With SevenNet-0 (machine-learned potential), we obtain for the (10$\bar{1}$0) α-GaAgO$_{2}$ surface (space group R$\bar{3}$m) (4.3 Å film) a γ$_{surf}$ of 1.51 J/m^2.

With PBE, we obtain for the (1 0 0) Ga$_{2}$Ag$_{2}$ZrSr surface (space group Imm2) (8.6 Å film) a γ$_{surf}$ of 1.11 J/m^2.

With PBEsol+D3(BJ), we obtain for the (001) surface of InSe (space group Pnnm) (10.3 Å film) (remark: doubtful: it includes the strain energy of another functional's geometry) a γ$_{surf}$ of 0.77 J/m^2.

Calculations on the (10$\bar{1}$0) LuF$_{3}$ surface (space group P$\bar{3}$m1) (6.7 Å film) with PET-OMat-S (machine-learned potential) yield a γ$_{surf}$ of 0.31 J/m^2.

With optB88-vdW, we obtain for the (0 0 1) Ni$_{2}$BaAs$_{2}$ surface (space group C2/m) (7.8 Å film) a γ$_{surf}$ of 0.74 J/m^2.

With LDA, we obtain for the (1 1 0) beta-Y$_{2}$Si$_{2}$O$_{7}$ surface (space group C2/m) (5.4 Å film) (remark: doubtful: it includes the strain energy of another functional's geometry) a γ$_{surf}$ of 1.48 J/m^2.

Calculations on the (11$\bar{2}$0) Zn$_{4}$AuY surface (space group P6/mmm) (4.4 Å film) with PBE yield a γ$_{surf}$ of 0.90 J/m^2.

With BLYP, we obtain for a (0 0 1)-oriented surface of wilkmanite (Ni$_{3}$Se$_{4}$) (space group C2/m) (15.8 Å film) (remark: doubtful: it includes the strain energy of another functional's geometry) a γ$_{surf}$ of 0.71 J/m^2.

With PBEsol, we obtain for the (11$\bar{2}$0) GaCuSSe surface (space group P3m1) (7.7 Å film) a γ$_{surf}$ of 0.21 J/m^2.

Calculations on the (0 0 1) ZrSiSe surface (space group P4/nmm) (16.7 Å film) with r2SCAN (remark: doubtful: it includes the strain energy of another functional's geometry) yield a γ$_{surf}$ of 0.10 J/m^2.

Calculations on the (1 0 0) Al$_{2}$Ga$_{3}$Sb$_{5}$ surface (space group Imm2) (6.5 Å film) with PBEsol yield a γ$_{surf}$ of 0.62 J/m^2.

With PBEsol, we obtain for the (0 1 0) TiHfSi$_{2}$ surface (space group P2$_{1}$/m) (7.4 Å film) (remark: doubtful: it includes the strain energy of another functional's geometry) a γ$_{surf}$ of 2.16 J/m^2.

With rigid-ion Morse (force field), we obtain for the (11$\bar{2}$0) Zn$_{3}$MgO$_{4}$ surface (space group P3m1) (6.4 Å film) a γ$_{surf}$ of 1.27 J/m^2.

With r²SCAN+rVV10, we obtain for the (1 0 0) TiHfO$_{4}$ surface (space group C2/m) (5.1 Å film) a γ$_{surf}$ of 1.32 J/m^2.

Calculations on the (0 1 0) TiHfSi$_{4}$ surface (space group Amm2) (5.4 Å film) with PBE (remark: doubtful: it includes the strain energy of another functional's geometry) yield a γ$_{surf}$ of 2.06 J/m^2.

Calculations on the (11-20) surface of AuGaTe2 (space group P3m1) (4.4 Å film) with optB88-vdW (remark: doubtful: it includes the strain energy of another functional's geometry) yield a γ$_{surf}$ of 0.16 J/m^2.

With r2SCAN, we obtain for the (1 0 0) MoTi$_{3}$Si$_{2}$C$_{6}$ surface (space group C2) (9.7 Å film) a γ$_{surf}$ of 1.56 J/m^2.

With PET-OMat-S (machine-learned potential), we obtain for the (11$\bar{2}$0) ZnAlInO$_{4}$ surface (space group R3m) (8.2 Å film) a γ$_{surf}$ of 1.05 J/m^2.

In experiments on SiO2 (quartz, P3121), the mean surface energy is 0.78 J/m² (powder). With PBE+D3, we obtain for the (0001) surface of alpha-quartz SiO2 (space group P3221) (5.5 Å film) (remark: doubtful: it includes the strain energy of another functional's geometry) a γ$_{surf}$ of 2.33 J/m^2.

With PBE, we obtain for the (11$\bar{2}$0) Al$_{3}$As$_{2}$Sb surface (space group P3m1) (6.2 Å film) (remark: doubtful: it includes the strain energy of another functional's geometry) a γ$_{surf}$ of 0.65 J/m^2.

Calculations on the (0 0 1) β-FeP$_{4}$ surface (8.2 Å film) with PBEsol (remark: doubtful) yield a γ$_{surf}$ of 1.09 J/m^2.

Calculations on the (1 1 0) Al$_{2}$MnMo$_{3}$ surface (space group P4mm) (8.7 Å film) with PBEsol (remark: doubtful) yield a γ$_{surf}$ of 2.27 J/m^2.

Calculations on the (11-20) surface of hexagonal WSi2 (space group P6222) (3.1 Å film) with r²SCAN+rVV10+SOC yield a γ$_{surf}$ of 2.39 J/m^2.

With PBEsol, we obtain for the (10$\bar{1}$0) HgTe surface (space group P3$_{2}$21) (13.0 Å film) a γ$_{surf}$ of 0.33 J/m^2.